[DFT (PBEsol)] CoPd in P-6m2: cell parameter a = 2.659 Å, c-axis lattice parameter = 4.191 Å, mass per unit volume = 10.70 g/cm³, nearest-neighbor distance averaged over all atoms = 2.598 Å, shortest distance between palladium and a neighbouring atom = 2.598 Å
[DFT (PBE)] HfMoN₂ in P3̄m1, #164, under biaxial strain of +1.5% in the (0001) plane: E_strained − E_unstrained = 7.262 meV per atom, average in-plane normal stress (+ tensile, − compressive) = 7.227 GPa
[DFT (PBEsol)] PbZr₃O₄F₆ in Fm3̄m, #225, under biaxial strain of -1.5% in the (001) plane: mass per unit volume = 6.854 g/cm³, nearest-neighbor distance averaged over all atoms = 2.163 Å, shortest Pb–neighbor distance in the first coordination shell = 2.511 Å, longest Pb–neighbour distance in the first coordination sphere = 2.511 Å, εzz (z normal to the (001) plane) = 1.582 %
[DFT (PBE)] TiSnS₄ in Imma, #74, +1% axial strain in the [001] direction: longest Sn–neighbour distance in the first coordination sphere = 2.645 Å, avg. transverse strain εT = -0.280 %
[SevenNet-l3i5 (machine-learned potential)] Nb₂WMo₃ in Cmm2, #35, under biaxial strain of -2% in the (001) plane: E_strained − E_unstrained = 10.11 meV per atom, average in-plane normal stress (+ tensile, − compressive) = -5.246 GPa
[DFT-LDA] GeSi₄C₄Sn in P3m1, #156, under biaxial strain of -1.6% in the (112̄0) plane: density of states within about 0.2 eV of the Fermi energy = 0.131 states/eV per atom
[r2SCAN+rVV10] Ni₂Bi₂S₃Se₃ in R3, #146: formation enthalpy = -0.3 eV atom⁻¹
[r2SCAN+rVV10] Y₃Sc₂N₅ in R3̄m, #166: orientationally averaged effective hole mass (harmonic average) = 0.373 mₑ
[PET-OMAD-S (machine-learned potential)] YScInN3 in Cmmm: Hill shear modulus = 109.1 GPa, Young's modulus (Voigt–Reuss–Hill average) = 268.5 GPa, maximum zone-centre vibrational frequency of the computational cell = 572.2 1/cm, energy per atom referenced to the I4mm atomic arrangement = 12.17 meV per atom
[DFT (PBEsol)] GaAlAs2 in P3m1, P3m1 order with 17% unlike pairs: average volume per atom = 23 Å^3/atom
[SCAN] ScHfCo₄ in F4̄3m, #216: density of states within about 0.2 eV of the Fermi energy = 1.028 states/eV per atom
[MACE-MPA-0 (machine-learned potential)] Ti₄CrC₅ in R3̄m, #166, under biaxial strain of -0.5% in the (0001) plane: E_strained − E_unstrained = 0.857 meV per atom, average in-plane normal stress (+ tensile, − compressive) = -2.848 GPa